Calculated properties

crystal & space group & case & functional & remark & result \\
\hline
YSi2 & P6/mmm & (10-11) surface, 13.1 Å film & HISS & - & mean density of states in a window of roughly ±0.2 eV centred on E_F 0.454 states/eV per atom \\
Ir5Ge7 & I4mm & - & DFT-PBEsol & - & mean density of states in a window of roughly ±0.4 eV centred on E_F 0.388 states/eV per atom \\
Re2SSeTe2 & P-1 & ultrathin sheet, 1 layer & optB88-vdW & - & conduction band minimum below the vacuum level 4.02 eV \\
CaMnNiP2 & I-4m2 & (100) surface, 3.8 Å film & PBEsol+DMFT & - & largest persistent d-electron local moment in the paramagnet 3.245 μ_B; maximum short-time (τ = 0) d-shell moment 3.427 μ_B \\
Ca3Cu2Ni2As4 & P-3m1 & neutral Ni vacancy, 33-atom cell & DFT-PBEsol & - & mean density of states in a window of roughly ±0.4 eV centred on E_F 0.402 states/eV per atom \\
La2Ag2SiSn & P3m1 & - & DFT-PBEsol & - & mean atomic volume 24.1 Å³ per atom \\
YLa5Sb6 & C2/m & neutral interstitial antimony, 36-atom cell & hybrid DFT (HSE06) & - & mean density of states in a window of roughly ±0.4 eV centred on E_F 0.159 states/eV per atom \\
TaHfC2(100) & P4/nmm & 9.6 Å film & hybrid DFT (HSE06) & doubtful: it includes the strain energy of another functional's geometry & surface energy 3.71 J m-2 \\
Cu3ScY2(101) & P4/mmm & 9.6 Å film & DFT (r2SCAN) & - & workfunction 3.49 eV \\
FeRaLiF6 & P312 & neutral interstitial radium, 27-atom cell & mBEEF & - & total magnetization of the cell 13 μ_B; maximum spin magnetic moment on a single atom 3.923 μ_B \\
LiAgSO4 & I-4 & (100) surface, 5.1 Å film & WC & doubtful: it includes the strain energy of another functional's geometry & surface energy 0.41 J m-2 \\
Al5Ir4Ti(110) & P4/mmm & 4.2 Å film & DFT-PBEsol & - & workfunction 4.82 eV \\